LaScAl2O6 (space group P4/mmm) | GGA-PBEsol | ΔHf -3.13 eV atom⁻¹
BaHfP₂O₈ (space group P3̄m1) | DFT-LDA (remark: doubtful: it includes the strain energy of another functional's geometry) | ΔHf -3.14 eV atom⁻¹
Sc₆C₃N₂ (space group R3̄m) | HSE | ΔHf -0.93 eV atom⁻¹
PbHg₂Zn₃Se₆ (space group Pmm2) | WC (remark: doubtful: it includes the strain energy of another functional's geometry) | ΔHf -0.39 eV atom⁻¹
V₃Co₄Ge₂Si₂ (space group Immm) | MACE-MPA-0 (machine-learned potential) | ΔHf -0.36 eV atom⁻¹
CdZrO3 (space group Pnma) | SOGGA | ΔHf -2.46 eV atom⁻¹
NaNbTe₂ (space group P6̄m2) | DFT-LDA (remark: doubtful: it includes the strain energy of another functional's geometry) | ΔHf -0.65 eV atom⁻¹
LiIrSn₂O₆ (space group R3) | MS2 (remark: doubtful: it includes the strain energy of another functional's geometry) | ΔHf -1.56 eV atom⁻¹
MgCd₃Zn₂Te₆ (space group P3m1) | WC | ΔHf -0.44 eV atom⁻¹
TiNbNiSi₃ (space group Amm2) | MACE-MPA-0 (machine-learned potential) | ΔHf -0.47 eV atom⁻¹
potassium astatide (space group F4̄3m) | MS-B86bl | ΔHf -1.51 eV atom⁻¹
copper aluminum ditelluride (space group Ama2) | WC (remark: doubtful: it includes the strain energy of another functional's geometry) | ΔHf -0.27 eV atom⁻¹
B4N3P (space group Amm2) | WC (remark: doubtful: it includes the strain energy of another functional's geometry) | ΔHf -0.84 eV atom⁻¹
TiNi₂Si₆ (space group Immm) | r²SCAN | ΔHf -0.26 eV atom⁻¹
Sn₂Hg₂SeTe₃ (space group C2/m) | GGA-PBEsol | ΔHf -0.21 eV atom⁻¹
RuCoAl (space group Cmcm) | DFT-LDA (remark: doubtful: it includes the strain energy of another functional's geometry) | ΔHf -0.16 eV atom⁻¹
Cr₂MoMnO₈ (space group Cm) | HSE (remark: doubtful: it includes the strain energy of another functional's geometry) | ΔHf -1.85 eV atom⁻¹
Ba₂PtCoSb₂ (space group P6̄m2) | GGA-PBEsol | ΔHf -0.63 eV atom⁻¹
CCl₃F₃Si (space group C2/m) | r2SCAN+D3(BJ) | ΔHf -1.59 eV atom⁻¹
MgPd₆Ga (space group P4/mmm) | GGA-PBEsol | ΔHf -0.46 eV atom⁻¹
Mg2OsGa3 (space group R-3m) | SevenNet-l3i5 (machine-learned potential) | ΔHf -0.24 eV atom⁻¹
LaSe5 (space group Cmcm) | HSE06+D3(BJ) (remark: doubtful: it includes the strain energy of another functional's geometry) | ΔHf -0.74 eV atom⁻¹
K₆O₂ClBr (space group Cmmm) | r²SCAN | ΔHf -1.57 eV atom⁻¹
IrNi₃Cu₄ (space group Cmm2) | BEEF-vdW | ΔHf 0.06 eV atom⁻¹
Pd₂InTe (space group P6̄m2) | GGA-PBEsol | ΔHf -0.44 eV atom⁻¹
Mn4PdPtNi4 (space group P4/m) | GGA-PBEsol | ΔHf -0.07 eV atom⁻¹
NiCu₄Ag₂In₂ (space group C2/m) | PET-OMat-S (machine-learned potential) | ΔHf 0.04 eV atom⁻¹
VWSiC₃ (space group P3m1) | DFT-LDA (remark: doubtful: it includes the strain energy of another functional's geometry) | ΔHf 0.24 eV atom⁻¹
Hg₂CdTe₃ (space group I4/mmm) | GGA-PBEsol | ΔHf -0.13 eV atom⁻¹
SrCu₂Se₄ (space group I4₁/a) | SCAN+rVV10 | ΔHf -0.67 eV atom⁻¹
Mg₆SnO₈ (space group Fm3̄m) | PBEsol+D3(BJ) (remark: doubtful: it includes the strain energy of another functional's geometry) | ΔHf -2.61 eV atom⁻¹
Hf6Co4Si3Ge3 (space group Amm2) | HSE (remark: doubtful: it includes the strain energy of another functional's geometry) | ΔHf -0.64 eV atom⁻¹